Calculated properties

HSE06 run on rutile titania, V_O center, charge +1, spin 1/2, about Cs symmetry, nucleus: Ti with 6 O at 1.99 to 2.05 Å, with the most spin (remark: hardly checked against measurements for such a metal; the defect's images may have set the spin's place; much of the isotropic part may be the PAW potential's error; its structure isn't quite that of the measured centre; the orbital term is left out, and may be large) finished: ⁴⁷Ti isotropic hyperfine coupling constant = 29.2 MHz